Computed values

melt-quenched amorphous InGaZnO4 (quench rate 3 K/ps), O atom (bonded to 2 In and 1 Ga at 1.81 to 2.12 Å), quenched structure 1, no defects by r2SCAN meta-GGA (remark: such values missed their lab check; a learned potential made the glass) → quadrupole coupling C_Q of ¹⁷O 4.90 MHz, field-gradient asymmetry η 0.36